Calculated properties

1. MgCdSSe [P3m1]: GLLB-SC theoretical band gap 3.25 eV